{"compound": "porous low-k organosilicate glass (SiCOH) with two methyl groups per three Si atoms (simulated as Si27C18O45H54)", "system": "one Ne atom, at the migration bottleneck of one glass model, centred 2.89 Å from the nearest atom before gas insertion, tightest contact 2.91 Å from guest Ne to host H", "method": "PBE0-D3(BJ) on r2SCAN+rVV10 geometries", "remark": "not checked against measurements; the glass is a bond-switching model; a lower path may be missing; the top is approximate, as no saddle converged", "permeation energy barrier ΔE_perm (top of the easiest pathway through the glass, with the free gas as zero) [eV]": -0.05, "diffusion activation energy E_D (maximum along the most favourable pathway through the glass, measured from the most stable site) [eV]": 0.02}
{"compound": "NbAl3", "space_group": "I4/mmm", "system": "(213) surface, outer planes as cut: Nb/Al/Al/Al at depths of 0.0/0.4/0.7/1.1 Å, axes: 3.8 × 3.8 × 8.6 Å", "method": "rev-vdW-DF2", "remark": "not checked against measurements", "specific surface energy (at mid-range chemical potentials) [J/m^2]": 2.6, "specific surface energy (Al-poor limit) [J/m^2]": 2.5, "specific surface energy (Al-rich limit) [J/m^2]": 2.7}
{"compound": "a-Al2O3 (7.2 OH/nm²)", "system": "Mo(CO)6 adsorbed on a full inhibitor layer of 2,2,6,6-tetramethyl-3,5-heptanedione (enol) (bound by Hthd + OH* → C11H19O2* + H2O; 1.8 per nm²), supercell area of 1.11 nm²", "method": "transition-state theory on r2SCAN+rVV10", "remark": "not checked against measurements; one patch of a glass that a learned potential made; the slab has a lower form; with estimated vibrations", "log10 k_des (k_des in s⁻¹) for desorption of the intact molecule at 150 °C": 12.9}
{"compound": "the reaction SiH2N(CH3)2* → N(CH3)2* + SiH2* on Si-terminated hexagonal MoSi2(10-11)", "method": "harmonic transition-state theory on RPBE//rev-vdW-DF2", "remark": "further bonds break past the saddle", "common logarithm of the rate constant of the back reaction in s⁻¹ per site, at 300 °C and unit coverages": 7.6}
{"compound": "polar orthorhombic HfO2", "space_group": "Pca2_1, No. 29", "system": "aluminum substitutional on hafnium, charge +1, spin 1, about C1 symmetry, nucleus: Al with 6 O at 1.92 to 2.02 Å, part of the defect, 1.96 Å from the atom with the most spin", "method": "HSE06", "remark": "a lower, rearranged state exists; the electron may be partly the host's own; the isotropic part lacks core polarization", "smallest-magnitude principal component of A(²⁷Al) [MHz]": -19.9, "intermediate-magnitude principal value of the ²⁷Al hyperfine tensor [MHz]": -20.2, "²⁷Al principal hyperfine constant A_ii (largest in magnitude) [MHz]": -21.4}
{"compound": "amorphous InGaZnO4 of low density (4.75 g/cm³)", "system": "Ga atom (bonded to 4 O at 1.83 to 1.87 Å), defect-free, quenched sample 8", "method": "r2SCAN with semicore states", "remark": "such values missed their lab check; a learned potential made the glass", "⁷¹Ga quadrupolar coupling constant C_Q [MHz]": 25.7}
{"compound": "a-SiO2 (4.1 OH/nm²)", "system": "reaction CCTBA → Co2(CO)5(C6H10)* + CO (CCTBA = dicobalt hexacarbonyl tert-butylacetylene), A = 1.45 nm², P = 10 Pa", "method": "transition-state theory on HSE06-D3(BJ)//r2SCAN+rVV10", "remark": "not checked against measurements; its electronic state is in doubt; one patch of a glass that a learned potential made; the slab has a lower form", "Arrhenius activation energy for desorption of the gaseous product at 250 °C [eV]": 0.18, "decadic logarithm of the rate constant for release of the gaseous product from the surface in s⁻¹ at 250 °C": 12.2}
{"compound": "Si0.5Ge0.5(100)-p(2×2) (clean, asymmetric-dimer model)", "system": "O atom (in ClMoO2; bonded to Mo) of reacted MoO2Cl2 (split into ClMoO2 (on Ge and Si) and Cl (on Si)), θ = 0.82 nm⁻²", "method": "PBEsol ΔSCF on r2SCAN+rVV10 geometries", "remark": "its lab check passed, but had no case like this; one random arrangement of the alloy; other products may be lower; less sure, as electrons probably drifted into a level that the hole pulls down", "O 1s XPS binding energy referred to the vacuum level of the surface before adsorption and calibrated to a single measured peak [eV]": 535.78}